We ran B3LYP-D4/C-PCM with no outer waters on the aqueous [Hf(C$_{3}$H$_{4}$O$_{3}$)(OH)$_{4}$]²⁻ ion (distorted octahedral, singlet, ligand bound by 1 alcohol O and 1 carboxyl O; ligand, in any protonation state: L-lactate) and found that its Hf–O (ligand alcohol) bond distance is 2.079 Å, its Hf–O(carboxyl) bond length is 2.261 Å, its shortest Hf–OH bond length is 2.074 Å and its greatest hafnium–oxygen distance to coordinated OH⁻ is 2.098 Å.